r²SCAN+rVV10 run on monoclinic Sc2Zr (C2/m, No. 12) (remark: the magnetic order is undecided) finished: magnetic moment = 0.20 μB per atom
r²SCAN run on tetragonal Sc3Ir4Zn (P4/mmm, No. 123) finished: magnetic moment = 0.00 μB per atom
r²SCAN+rVV10 run on orthorhombic SrMg2Pt (Cmcm, No. 63) finished: magnetic moment = 0.00 μB per atom
r²SCAN+rVV10 run on La2Zr2O7 pyrochlore finished: magnetic moment = 0.00 μB per atom
r²SCAN+rVV10 run on cubic Au5Pb (F-43m, No. 216) finished: magnetic moment = 0.00 μB per atom
r²SCAN run on tetragonal Fe3Pt7 (P4/mmm, No. 123) finished: magnetic moment = 0.00 μB per atom
r²SCAN run on hexagonal TbPt2Al (P6_3/mmc, No. 194) (remark: 4f moments left out) finished: magnetic moment = 0.00 μB per atom
r²SCAN+rVV10 run on orthorhombic Cs2ZnBr4 (Pnma, No. 62) finished: magnetic moment = 0.00 μB per atom
r²SCAN+rVV10 run on monoclinic NaH8BC4O4 (C2/c, No. 15) finished: magnetic moment = 0.00 μB per atom
r²SCAN+rVV10 run on BiSb3F20 (C2) finished: magnetic moment = 0.00 μB per atom
HSE run on triclinic Pb7Ni8TiI8O48 (P1, No. 1) (remark: the magnetic order is undecided) finished: magnetic moment = 0.00 μB per atom
r²SCAN run on NiPt3Si4 (P21/m) finished: magnetic moment = 0.00 μB per atom
r²SCANh run on triclinic ordered Mg0.125Zn0.875TiN2 (P1, No. 1) finished: magnetic moment = 0.00 μB per atom
r²SCAN run on cubic ZrCr2Al20 (Fd-3m, No. 227) finished: magnetic moment = 0.14 μB per atom
r²SCAN run on Wadsley–Roth Nb12WO33 finished: magnetic moment = 0.00 μB per atom
r²SCAN run on orthorhombic Tb2FeCo2 (Immm, No. 71) (remark: 4f moments left out) finished: magnetic moment = 0.00 μB per atom
GGA-PBEsol run on monoclinic TaMo5 (C2/m, No. 12) finished: magnetic moment = 0.00 μB per atom
r²SCAN+U run on orthorhombic LiNiPO4 (Cmcm, No. 63) finished: magnetic moment = 0.00 μB per atom
r²SCAN run on Ba4Nb3O10 (I4/mmm) finished: magnetic moment = 0.00 μB per atom
HSEsol run on cubic Hg27S26Br (F-43m, No. 216) finished: magnetic moment = 0.00 μB per atom
r²SCAN run on tetragonal ZrBe16Ge15As32 (P-4, No. 81) finished: magnetic moment = 0.00 μB per atom
r²SCAN run on Sc2PTe (R-3m) finished: magnetic moment = 0.00 μB per atom
r²SCAN+rVV10 run on tetragonal ordered CeSb0.8As0.2 (I4/mmm, No. 139) finished: magnetic moment = 0.00 μB per atom
HSE run on Sm2PdO4 (Cmce) (remark: 4f moments left out) finished: magnetic moment = 0.00 μB per atom